Formula  Case  Functional  Remark  Result
bare ruthenium(0001)  reaction CH3S* + H2O → MeSH + OH* at a full inhibitor layer of methanethiol (bound by MeSH → CH3S* + ½ H2; 6.3 per nm²), 1.57 nm² cell  rev-vdW-DF2//r2SCAN+rVV10  r2SCAN+rVV10 missed its lab check on layers' densities and losses; a higher saddle may lie on the way  activation barrier (from the adsorbed state) 1.11 eV; transition-state energy (relative to the separated reactants) 0.65 eV
a-Al<sub>2</sub>O<sub>3</sub> slab with 7.2 surface OH per nm²  reaction O-H* + MoCl5 → O-MoCl4* + HCl at a full inhibitor layer of trimethoxy(phenyl)silane (bound by SiPh(OMe)3 + H* → SiC8H11O2* + CH4O; 1.8 per nm²), less one molecule per cell,, 1.11 nm² cell, gas at 10 Pa  transition-state theory on HSE06-D3(BJ)//r2SCAN+rVV10  not checked against measurements; one patch of a glass that a learned potential made; the slab has a lower form; with estimated vibrations  Arrhenius activation energy of the reaction from the adsorbed state (400 °C) 0.63 eV; log10 of the rate constant of the reaction from the adsorbed state in s⁻¹ (400 °C) 8.5; log10 of the reverse rate constant in s⁻¹ (400 °C) 7.1; log10 of the reaction probability per collision (400 °C) 0.0